{"formula": "Sc5TiP6", "sg": "C2/m", "xc": "r2SCAN meta-GGA", "average atomic basin volume of scandium from Bader analysis [Å3]": 10.4, "average atomic basin volume of titanium from Bader analysis [Å3]": 10.1, "average atomic basin volume of phosphorus from Bader analysis [Å3]": 25.9}
{"formula": "Mn3Pd4Ge", "sg": "I4/mmm", "xc": "r2SCAN meta-GGA", "reflectivity (450 nm) [%]": 55, "reflectivity (550 nm) [%]": 54, "reflectivity (633 nm) [%]": 57, "reflectivity (650 nm) [%]": 58}
{"formula": "ZrRhPdIn", "sg": "F-43m", "xc": "r2SCAN meta-GGA", "remark": "metallic, and in good metals electrons carry most of the heat", "B/G": 4.49, "longitudinal wave velocity [km s⁻¹]": 4.66, "shear sound velocity [km s⁻¹]": 1.93, "average sound velocity [km s⁻¹]": 2.18, "Debye temp. [K]": 251, "minimum phonon thermal conductivity [W/(m K)]": 0.71}
{"formula": "K2GeSe2S", "sg": "P-1", "xc": "r2SCAN+rVV10 shifted to the HSE06 gap", "RI (long-wavelength limit)": 2.05, "ε∞": 4.19, "real refractive index (589 nm)": 2.14, "Δn (long-wavelength limit)": 0.188, "birefringence at 589 nm": 0.227, "Abbe number": 15}
{"formula": "Ca4Ag5Sn3", "sg": "Cm", "xc": "r2SCAN meta-GGA", "ΔEf [eV per atom]": -0.48}
{"formula": "YGa2Ge", "sg": "P4/mmm", "xc": "r2SCAN meta-GGA", "interband imaginary permittivity ε″ at 3 eV": 13, "interband imaginary permittivity ε″ at 5 eV": 5.9}
{"formula": "Ba2ZnPtO6", "sg": "Fm-3m", "xc": "r2SCAN meta-GGA", "highest O NQR frequency [MHz]": 2.38}
{"formula": "Sr2ScPd4Sb3", "sg": "P-4m2", "xc": "r2SCAN meta-GGA", "mean net atomic charge of Sr from Bader analysis [e]": 1.40, "mean net atomic charge of Sc from Bader analysis [e]": 1.50, "mean net atomic charge of Pd from Bader analysis [e]": -0.85, "mean net atomic charge of Sb from Bader analysis [e]": -0.30}
{"formula": "K2LiInBi2", "sg": "Ibam", "xc": "HSE06 hybrid DFT", "calculated smallest direct band-gap energy Eg,dir [eV]": 0.69, "calculated Eg^SOC [eV]": 0.00}
{"formula": "Cs7Au5O2", "sg": "Immm", "xc": "r2SCAN meta-GGA", "mean net atomic charge of Cs from Bader analysis [e]": 0.78, "mean net atomic charge of Au from Bader analysis [e]": -0.60, "mean net atomic charge of O from Bader analysis [e]": -1.24}
{"formula": "La2Pd3InSn4", "sg": "P-4m2", "xc": "r2SCAN meta-GGA", "calculated Eg^SOC [eV]": 0.00}
{"formula": "Nd2RhSi3", "sg": "P6/mmm", "xc": "r2SCAN meta-GGA", "remark": "metallic, and in good metals electrons carry most of the heat", "electronic thermal conductivity from the Wiedemann–Franz law at 300 K [W/(m K)]": 16, "B/G": 1.60, "longitudinal wave velocity [km s⁻¹]": 5.50, "shear sound velocity [km s⁻¹]": 3.21, "average sound velocity [km s⁻¹]": 3.56, "Debye temp. [K]": 386, "minimum phonon thermal conductivity [W/(m K)]": 0.88}
{"formula": "SrRuSn4", "sg": "I4/mcm", "xc": "r2SCAN meta-GGA", "real part of the dielectric constant at a wavelength of 633 nm": 3.5, "Im(ε) at 633 nm": 12}
{"formula": "silver gallium telluride", "sg": "P-4m2", "xc": "r2SCAN+rVV10", "principal component of the electric field gradient at the silver site [×10²¹ V/m²]": -4.01, "η of the EFG at Ag": 0.00, "principal component of the electric field gradient at the gallium site [×10²¹ V/m²]": 0.84, "η of the EFG at Ga": 0.00, "Ga quadrupolar coupling constant CQ (absolute value) [MHz]": 3.49, "highest Ga NQR frequency [MHz]": 1.75}
{"formula": "KDyP4O12", "sg": "C2/c", "xc": "r2SCAN meta-GGA", "average atomic basin volume of potassium from Bader analysis [Å3]": 20.6, "average atomic basin volume of dysprosium from Bader analysis [Å3]": 12.9, "average atomic basin volume of phosphorus from Bader analysis [Å3]": 2.8, "average atomic basin volume of oxygen from Bader analysis [Å3]": 15.7}
{"formula": "MgFeCoP2", "sg": "I-4m2", "xc": "r2SCAN meta-GGA", "remark": "metallic, and in good metals electrons carry most of the heat", "B/G": 1.77, "longitudinal wave velocity [km s⁻¹]": 7.48, "shear sound velocity [km s⁻¹]": 4.24, "average sound velocity [km s⁻¹]": 4.72, "Debye temp. [K]": 604, "minimum phonon thermal conductivity [W/(m K)]": 1.6}